Simulation summary

A Zn atom (bonded to 5 O; 2.57 Å from the defect) at interstitial H (charge +1; as a hydroxyl; nearest metals In at 2.5 Å, In at 2.5 Å, Zn at 2.6 Å, In at 2.7 Å and In at 2.7 Å) in amorphous InGaZnO4 of low density (4.75 g/cm³) was studied in r2SCAN (remark: such values missed their lab check; a learned potential made the glass), where its quadrupole coupling C_Q of ⁶⁷Zn equals 21.4 MHz and its field-gradient asymmetry η equals 0.79.